trigonal Sn3GeS2Se6 in P3m1, uniaxial strain ε = -1.2% along [1-100] by SevenNet-0+D3(BJ) (machine-learned potential) -> volume 24.0 Å³/atom
tetragonal V-Fe-Cu compound VFe2Cu in I-4m2 by PBEsol (remark: doubtful) -> volume 11.2 Å³/atom